Computed values

formula & system & functional & remark & result \\
\hline
bare Ru(0001) & reaction [C6H17N2Si]* + HfCp(NMe2)3 → NMe2* + [C6H17N2Si]Hf(C5H5)(NMe2)2* (HfCp(NMe2)3 = (cyclopentadienyl)tris(dimethylamido)hafnium) at a full inhibitor layer of bis(dimethylamino)dimethylsilane (bound by SiMe2(NMe2)2 → SiC6H17N2* + ½ H2; 1.9 per nm²), 1.57 nm² cell, gas at 10 Pa & transition-state theory on rev-vdW-DF2//r2SCAN+rVV10 & not checked against measurements; a structure isn't fully relaxed; from a constrained structure, not a true saddle; the final products' energy is unknown; with estimated vibrations & log10 of the site-normalised net rate (s⁻¹) at 150 °C, parallel reactions not considered -39.0; log10 of the site-normalised net rate (s⁻¹) at 250 °C, parallel reactions not considered -32.9; log10 of the site-normalised net rate (s⁻¹) at 350 °C, parallel reactions not considered -28.7 \\
gas-phase dissociative ionization e⁻ + SiH3(OSiMe3) → SiH2(OSiMe3)⁺ + H + 2 e⁻ & - & B2GP-PLYP-D3(BJ)//ωB97X-D3(BJ) & not checked against measurements & 0 K thermochemical threshold energy 10.46 eV \\